First-principles data

r2SCAN run on amorphous SiSe (atomic ratio Si:Se = 35:65) (remark: a learned potential made the glass) finished: DC dielectric constant = 6.08
r2SCAN run on amorphous Hf–La–O–N (22.2 at.% Hf, 16.8 at.% La, 43.9 at.% O and 17.1 at.% N) (remark: a learned potential made the glass) finished: DC dielectric constant = 25.3
r2SCAN run on amorphous SiC:H (16 at.% Si, 38 at.% C and 46 at.% H, 1.887 g/cc) (remark: a learned potential made the glass) finished: DC dielectric constant = 5.10
r2SCAN run on amorphous SiBN:H (31 at.% Si, 23 at.% B, 19 at.% N and 27 at.% H, 2.124 g/cc) (remark: a learned potential made the glass) finished: DC dielectric constant = 9.25
r2SCAN run on amorphous Si–Al–O–N (33.6 at.% Si, 8.4 at.% Al, 14.5 at.% O and 43.5 at.% N) (remark: a learned potential made the glass) finished: DC dielectric constant = 7.82
r2SCAN run on amorphous Si–Y–Al–O (25.8 at.% Si, 5.9 at.% Y, 3.1 at.% Al and 65.2 at.% O) (remark: a learned potential made the glass) finished: DC dielectric constant = 6.03
r2SCAN run on amorphous Zr29Pb21La19Te31 oxide (remark: a learned potential made the glass) finished: DC dielectric constant = 18.1
r2SCAN run on amorphous Si–Y–O (26.7 at.% Si, 8 at.% Y and 65.3 at.% O) (remark: a learned potential made the glass) finished: DC dielectric constant = 6.41
r2SCAN run on amorphous GeAsSe (atomic ratio Ge:As:Se = 45:22:33) (remark: a learned potential made the glass) finished: DC dielectric constant = 18.8
r2SCAN run on amorphous Ba–Al–Si–O (16.5 at.% Ba, 14.4 at.% Al, 10.3 at.% Si and 58.8 at.% O) (remark: a learned potential made the glass) finished: DC dielectric constant = 10.4
r2SCAN run on amorphous Mg–Al–B–Si–O (19 at.% Mg, 14.7 at.% Al, 6 at.% B, 3.4 at.% Si and 56.9 at.% O) (remark: a learned potential made the glass) finished: DC dielectric constant = 8.22
r2SCAN run on amorphous In–Mg–Sn–O (26 at.% In, 10.7 at.% Mg, 4.5 at.% Sn and 58.8 at.% O) (remark: a learned potential made the glass) finished: DC dielectric constant = 14.4
r2SCAN run on amorphous AsSbSeS (atomic ratio As:Sb:Se:S = 24:10:44:22) (remark: a learned potential made the glass) finished: DC dielectric constant = 12.3
r2SCAN run on amorphous Al–Zr–Mg–O (23 at.% Al, 9.1 at.% Zr, 7.5 at.% Mg and 60.3 at.% O) (remark: a learned potential made the glass) finished: DC dielectric constant = 13.0
r2SCAN run on amorphous Hf46Al44La5Si5 oxynitride with 5% N (remark: a learned potential made the glass) finished: DC dielectric constant = 14.9
r2SCAN run on amorphous Nb–Ti–O (16.2 at.% Nb, 14.4 at.% Ti and 69.4 at.% O) (remark: a learned potential made the glass) finished: DC dielectric constant = 24.9